First-principles data

| formula | case | method | remark | energy of the defect at the boundary minus that of the same defect in bulk TiSi$_{2}$ [eV] |
|---|---|---|---|---|
| diffusion of the pair of substitutional Mg and a vacancy on Si sites along the (011) twin boundary in C54 TiSi2 | a, b, c in order of increasing length | RPBE | not checked against measurements | -0.73 |